Calculated properties

Calculations on polar orthorhombic (Pca21) ZrO2 with S on 3.12% of the anion sites (σ = 0, Zr32O62S2 supercell) with DFT-LDA yield a mean static permittivity (at fixed strain) of 25.2, a static permittivity along the long axis a (at fixed strain) of 22.4, a static permittivity along b (at fixed strain) of 27.2 and a static permittivity along the polar axis c (at fixed strain) of 26.1.
Calculations on ZrO2 (polar orthorhombic, Pca2_1) co-doped with La on 3.12% and Gd on 3.12% of cation sites, with charge-compensating vacancies on 1.56% of the O sublattice (stress-free, Zr30LaGdO63 SQS supercell, one configuration) with HSE06 hybrid DFT yield a mean static permittivity (at fixed strain) of 25.5, a static permittivity along the long axis a (at fixed strain) of 21.8, a static permittivity along b (at fixed strain) of 26.7 and a static permittivity along the polar axis c (at fixed strain) of 28.2.
Calculations on Y-doped polar orthorhombic ZrO2 (Pca2₁) with Y on 6.25% of cation sites and charge-compensating vacancies on 1.56% of O sites ((001) film, +1% epitaxial strain, one Zr30Y2O63 SQS supercell) with DFT-LDA (remark: not checked against measurements) yield a mean static permittivity (at fixed strain) of 25.7, a static permittivity normal to the film (at fixed strain) of 27.6, a mean optical permittivity of 5.40, a static permittivity along the long axis a (at fixed strain) of 21.8, a static permittivity along b (at fixed strain) of 27.7 and a static permittivity along the polar axis c (at fixed strain) of 27.6.
Calculations on anatase TiO2 with 1 Te for Ti in 16 formula units (stress-free, space group C2, the ideal anatase cell's axes a ≤ b, single domain at 0 K and fixed strain) with r2SCAN+rVV10 with PBEsol's Born charges and ε∞ (remark: this method missed its lab check; functionals give different space groups; the gap is narrow, which makes responses unsure) yield a mean static permittivity of 65.0, a static permittivity along a of 76.7, a static permittivity along b of 76.7 and a static permittivity along c of 41.6.
With r2SCAN+rVV10, we obtain for polar orthorhombic (Pca21) HfO2 with La on 6.25% of the cation sites and Ta on 6.25% of the cation sites (stress-free, Hf28La2Ta2O64 SQS supercell, one configuration) a mean static permittivity (at fixed strain) of 22.8, a static permittivity along the long axis a (at fixed strain) of 20.2, a static permittivity along b (at fixed strain) of 25.0 and a static permittivity along the polar axis c (at fixed strain) of 23.2.
With DFT (PBEsol), we obtain for a MgO/BeO superlattice (rock salt, (001) orientation) (3 and 1 cation planes in turn, stress-free, space group P21, pseudocubic axes a ≤ b, single domain at 0 K and fixed strain) (remark: not checked against measurements; functionals disagree over twofold along one direction; functionals give different space groups; r2SCAN+rVV10 misses the rise in permittivity seen in real (Be,Mg)O films) a mean static permittivity of 12.7, a static permittivity normal to the layers of 17.7, a static permittivity along a of 10.2, a static permittivity along b of 10.2 and a static permittivity along c of 17.7.
Calculations on polar orthorhombic (Pca21) ZrO2 with Ca on 3.12% of the cation sites and Nb on 6.25% of the cation sites (stress-free, Zr29Nb2CaO64 SQS supercell, one configuration) with DFT (PBEsol) yield a mean static permittivity (at fixed strain) of 27.3, a static permittivity along the long axis a (at fixed strain) of 23.5, a static permittivity along b (at fixed strain) of 30.2 and a static permittivity along the polar axis c (at fixed strain) of 28.1.
With HSE06 hybrid DFT, we obtain for P21/c Hf0.5Zr0.5O2 with 6.25% of the cations replaced by Ho, charge-balanced by O vacancies at 1.56% site concentration (stress-free, Hf15Zr15Ho2O63 SQS supercell, one configuration) a mean static permittivity (at fixed strain) of 17.8, a lowest principal static permittivity (at fixed strain) of 15.4, a middle principal static permittivity (at fixed strain) of 18.3 and a highest principal static permittivity (at fixed strain) of 19.8.